## SiH3 on the bare p(2×2)-reconstructed Si(100) surface with buckled dimers, associative (non-dissociative) adsorption at 0.85 nm⁻²
rev-vdW-DF2//r²SCAN+rVV10 results
remark: the same calculation in r2SCAN+rVV10 missed its lab check; at best metastable, as a reacted form is lower in r2SCAN+rVV10
E_slab+ads − E_slab − E_ads,free: -2.61 eV

## amorphous In-Ga oxide (In:Ga = 2:1), O atom (bonded to 2 In and 1 Ga; 3.61 Å from the defect) at interstitial H (charge -1; as H on metal; nearest metals Ga at 1.8 Å, In at 1.8 Å, In at 2.9 Å, Ga at 3.0 Å and Ga at 3.3 Å)
HSE06 on r²SCAN geometries results
remark: such values missed their lab check; a learned potential made the glass; usually not the lowest form at this charge
¹⁷O NMR quadrupolar coupling parameter C_Q: 4.78 MHz

## amorphous mixed oxide of indium, gallium and zinc in the atomic proportions 3:1:1, In atom (bonded to 6 O; 2.67 Å from the defect) at interstitial H (charge -1; as a hydroxyl; nearest metals In at 2.7 Å, In at 2.7 Å, In at 2.9 Å, In at 3.0 Å and Ga at 3.0 Å)
LAK on r²SCAN geometries results
remark: such values missed their lab check, which had only other elements; a learned potential made the glass; metals trap two of the electrons, and in HSE06 such forms are almost never as stable as charge +1
C_Q(¹¹⁵In): -83 MHz

## Ce-doped polar orthorhombic HfO2 (Pca2₁) with Ce on 6.25% of cation sites, (001)-oriented film at -3% epitaxial strain, biaxial, one Hf30Ce2O64 special quasirandom structure, uniform switching in which polar layers become spacers and vice versa
r²SCAN+rVV10 results
volume per cation at the transition state: 32.23 Å^3
computed band gap (at the transition state): 2.70 eV

## gas-phase reaction ScPh3 → ScPh2 + Ph
CCSD(T)//PBE0-D3(BJ) results
remark: not checked against measurements
BDE at 298 K: 364.5 kJ/mol

## fluorine interstitial (F_i) in amorphous Ga-Zn oxide with Ga:Zn = 2:1, site of a twofold-coordinated fluoride anion at charge -1, F–Ga distances of 1.93 and 1.99 Å, Fermi energy at the conduction band edge, with respect to ½F2
HISS results
remark: a learned potential made the glass; not checked against measurements; one site in one model
E_form, charge state -1: -4.10 eV

## H_i in a-In-Sn-Zn-O (In:Sn:Zn = 3:1:2), S4 (145-atom structural model)
DD-PBE0 results
remark: a learned potential made the glass; the activation energy is too high, to judge by measurements
long-range migration enthalpy E_m from the ground-state site, q = +1: 1.13 eV

## intermediate in the aqueous cleavage of the Si-N bond of Si(NHSiH3)3-NH2 (a cluster model of silicon nitride) by HF2⁻, 3 further explicit waters, etchant at 1 mol/L, associative path; at this point: adduct
ωB97M-V/SMD//B3LYP-D4 results
Wiberg bond index (WBI) for the Si-N bond to the departing group: 0.45
intrinsic atomic orbital partial charge on the central silicon atom: 1.74 e
leaving-nitrogen IAO charge: -0.77 e
Wiberg bond order of the new Si–F bond: 0.43